1. hydroxylated (101) face of α-cristobalite SiO2 with 4.9 OH nm⁻² present as single silanols, band of the O-H stretch of hydrogen-bonded OH bonded to Si (the lower in wavenumber of 2 such; one mode per cell) at the reacting site before the step Zr-O-H* + HfCl4 → Zr-O-HfCl3* + HCl (earlier: ZrCl4 binds at O-H and loses Cl as HCl, then H2O replaces the grafted group's Cl with OH, releasing HCl (three times)), 1.6 nm² cell: rev-vdW-DF2 (remark: such values missed their lab check in r2SCAN+rVV10) harmonic wavenumber 3196 cm-1
2. HfO2 (space group Pca2_1), (Ta_{Hf} + H_{i}) complex, charge -3, C1 symmetry, local vibrational mode: the 3rd highest of 3: RPBE at r2SCAN's lattice (remark: its lab check passed, but had no case like this; may lie within the host's longitudinal optical band) harmonic wavenumber 780 cm-1
3. Si(100)-(2×1), with one NH2 and one H on each dimer, and every NH2 on the same side of the row, band of the wag of NH2 bonded to Si (the lower in wavenumber of 2 such; one mode per cell) at the reacting site after the step N-H* + SiMe3(NMe2) → N-SiMe3* + HNMe2, 1.2 nm² cell: r2SCAN+rVV10 (remark: the product may have lower forms) harmonic wavenumber 558 cm-1, harmonic wavenumber with D in place of H 444 cm-1
4. uncovered (0001) face of ruthenium, band of the bend of CH bonded to two C and two Ru (mixed with the bend of CH bonded to two C and Ru; C-C stretch of CH bonded to two C and Ru; the 2nd highest in wavenumber of 3 such; one mode per cell) at the reacting site after the step RuCp2 → C10H9Ru* + H* (RuCp2 dissociates at a C-H bond of a ring), 1.0 nm² cell: DFT (PBEsol) (remark: such values missed their lab check in r2SCAN+rVV10; the product may have lower forms) harmonic wavenumber 1011 cm-1
5. cubic GaAs, (C_{As} + Te_{As}) complex, charge 0, Cs symmetry, local vibrational mode: the 3rd highest of 3, mainly a stretch of Ga-C: RPBE at r2SCAN's lattice harmonic wavenumber (64-site cell, one k-point) 548 cm-1
6. β-Si3N4(0001) functionalized with NH2 at 6.0/nm² and NH at 6.0/nm², band of the antisymmetric Mo-Cl stretch of Cl bonded to Mo (one mode per cell) at the reacting site after the step N-MoCl4* + NH3 → N-MoCl3(NH2)* + HCl (earlier: MoCl5 binds at N-H and loses Cl as HCl; one surface proton had also moved), 1.5 nm² cell: DFT (PBEsol) (remark: such values missed their lab check in r2SCAN+rVV10; the product may have lower forms; less sure, as it couples to atoms that were held) harmonic wavenumber 323 cm-1
7. amorphous InGaZnO4 surface with 6.9 OH groups per nm², band of the bend of OH bonded to Ga (the higher in wavenumber of 2 such; one mode per cell) at the reacting site before the step O-H* + MoO2Cl2 → O-MoO2Cl* + HCl, 1.2 nm² cell: r2SCAN+rVV10 (remark: such values missed their lab check in r2SCAN+rVV10; one small patch, and a learned potential made the glass) harmonic wavenumber 987 cm-1, harmonic wavenumber with D in place of H 732 cm-1
8. hydroxyl-terminated α-Al2O3(0001) (15.3 μ-OH/nm²), band of the bend of OH bonded to two Al (the 3rd highest in wavenumber of 3 such; 2 modes per cell) at the reacting site before the step Ru(dmbd)(CO)3 → Ru(dmbd)(CO)2* + CO (dmbd = 2,3-dimethylbutadiene), 1.4 nm² cell: rev-vdW-DF2 (remark: such values missed their lab check in r2SCAN+rVV10; less sure, as it couples to atoms that were held) harmonic wavenumber (intensity-weighted mean) 749 cm-1
9. alpha-GaN, (Mn_{Ga} + S_{N}) complex, charge +1, Cs symmetry, local vibrational mode: the 3rd highest of 3, in a phonon gap: PBEsol at r2SCAN's lattice (remark: its lab check passed, but had no case like this) harmonic wavenumber 357 cm-1